Computed values

When Hf_i in hafnium silicide (HfSi2) (Cmcm) is calculated with r2SCAN meta-GGA (remark: not checked against measurements; its lowest form is Hf on Si's site plus Si interstitial; a lower path may exist), the migration volume along a is -2.5 Å3, the Vineyard attempt frequency along a is 49 THz and the imaginary mode frequency at the transition state (absolute value), hop along a is 1.5 THz.